- amorphous Ga-Zn oxide (Ga:Zn = 5:1), O atom (bonded to 3 Ga; 3.15 Å from the defect) at an O vacancy holding one H (charge +1; as H on metal; the missing O was bonded to 2 Ga and 1 Zn; nearest metals Ga at 2.0 Å, Ga at 2.0 Å, Zn at 2.6 Å, Ga at 3.1 Å and Ga at 3.3 Å): r2SCAN meta-GGA (remark: not checked against measurements; a learned potential made the glass; without the cell's charged background, about 0.2 eV higher per unit of positive charge; with the core hole its sign may differ) initial-state oxygen 1s core-electron binding energy minus its mean value in the film without defects -0.22 eV, initial-state O 1s core-level binding energy shift relative to the same atom in the defect-free structure 0.10 eV
- amorphous In-Zn-O with In:Zn = 2:1, O atom (bonded to 2 In and 2 Zn; 3.78 Å from the defect) at an O vacancy (charge +2; the missing O was bonded to 3 In and 1 Zn; nearest metals Zn at 2.1 Å, In at 2.4 Å, In at 2.5 Å, In at 3.0 Å and Zn at 3.7 Å): r2SCAN meta-GGA (remark: not checked against measurements; a learned potential made the glass; includes a lasting rearrangement of the glass; without the cell's charged background, about 0.2 eV higher per unit of positive charge; with the core hole its sign may differ) initial-state oxygen 1s core-electron binding energy minus its mean value in the film without defects 0.01 eV, initial-state O 1s core-level binding energy shift relative to the same atom in the defect-free structure -0.01 eV
- amorphous In-Ga-Zn oxide (In:Ga:Zn = 3:2:1), O atom (bonded to 3 In and 1 Ga; 3.71 Å from the defect) at an O vacancy holding one H (charge -1; as H on metal; the missing O was bonded to 1 In, 2 Ga and 1 Zn; nearest metals Ga at 1.8 Å, In at 1.9 Å, Ga at 2.3 Å, Zn at 2.3 Å and Ga at 3.5 Å): r2SCAN meta-GGA (remark: not checked against measurements; a learned potential made the glass; metals trap two of the electrons, and in HSE06 such forms are almost never as stable as charge +1; without the cell's charged background, about 0.2 eV higher per unit of positive charge; with the core hole its sign may differ) initial-state oxygen 1s core-electron binding energy minus its mean value in the film without defects 0.01 eV, initial-state O 1s core-level binding energy shift relative to the same atom in the defect-free structure 0.10 eV
- amorphous multicomponent oxide with In, Ga and Zn cations in a mole ratio of 5:1:3, O atom (bonded to 3 In and 1 Zn; 3.70 Å from the defect) at interstitial H (charge +1; as a hydroxyl; nearest metals In at 2.5 Å, In at 2.6 Å, Zn at 2.6 Å, In at 2.7 Å and Zn at 2.7 Å): r2SCAN meta-GGA (remark: not checked against measurements; a learned potential made the glass; without the cell's charged background, about 0.2 eV higher per unit of positive charge; with the core hole its sign may differ) initial-state oxygen 1s core-electron binding energy minus its mean value in the film without defects 0.36 eV, initial-state O 1s core-level binding energy shift relative to the same atom in the defect-free structure 0.33 eV
- amorphous InGaZnO4 (cooled at 3 K/ps), O atom (bonded to 2 In and 1 Ga; 3.90 Å from the defect) at interstitial H (charge -1; as H on metal; nearest metals In at 1.8 Å, Zn at 2.5 Å, Ga at 2.9 Å, In at 3.1 Å and Ga at 3.1 Å): r2SCAN meta-GGA (remark: not checked against measurements; a learned potential made the glass; usually not the lowest form at this charge; includes a lasting rearrangement of the glass; without the cell's charged background, about 0.2 eV higher per unit of positive charge; with the core hole its sign may differ) initial-state oxygen 1s core-electron binding energy minus its mean value in the film without defects -0.49 eV, initial-state O 1s core-level binding energy shift relative to the same atom in the defect-free structure -0.10 eV
- amorphous In-Ga-O with In:Ga = 2:1, O atom (bonded to 3 In and 1 Ga; 3.99 Å from the defect) at interstitial H (charge -1; as a hydroxyl; nearest metals In at 2.8 Å, In at 2.9 Å, Ga at 2.9 Å, In at 3.0 Å and In at 3.1 Å): r2SCAN meta-GGA (remark: not checked against measurements; a learned potential made the glass; metals trap two of the electrons, and in HSE06 such forms are almost never as stable as charge +1; includes a lasting rearrangement of the glass; without the cell's charged background, about 0.2 eV higher per unit of positive charge; with the core hole its sign may differ) initial-state oxygen 1s core-electron binding energy minus its mean value in the film without defects 0.12 eV, initial-state O 1s core-level binding energy shift relative to the same atom in the defect-free structure 0.09 eV
- amorphous Ga-Zn oxide (Ga:Zn = 2:1), O atom (bonded to 2 Ga and 1 Zn; 3.03 Å from the defect) at an O vacancy (charge 0; the missing O was bonded to 2 Ga and 1 Zn; nearest metals Ga at 1.5 Å, Ga at 1.5 Å, Zn at 2.3 Å, Ga at 2.9 Å and Ga at 3.3 Å): r2SCAN meta-GGA (remark: not checked against measurements; a learned potential made the glass; with the core hole its sign may differ) initial-state oxygen 1s core-electron binding energy minus its mean value in the film without defects -0.17 eV, initial-state O 1s core-level binding energy shift relative to the same atom in the defect-free structure 0.02 eV
- amorphous In-Ga-Zn oxide (In:Ga:Zn = 4:1:1), O atom (bonded to 3 In and 1 Zn; 3.73 Å from the defect) at interstitial H (charge +1; as a hydroxyl; nearest metals Ga at 2.6 Å, In at 2.6 Å, In at 2.8 Å, In at 3.0 Å and In at 3.3 Å): r2SCAN meta-GGA (remark: not checked against measurements; a learned potential made the glass; the structure isn't a minimum in HSE06; includes a lasting rearrangement of the glass; without the cell's charged background, about 0.2 eV higher per unit of positive charge; with the core hole its sign may differ) initial-state oxygen 1s core-electron binding energy minus its mean value in the film without defects 0.53 eV, initial-state O 1s core-level binding energy shift relative to the same atom in the defect-free structure 0.15 eV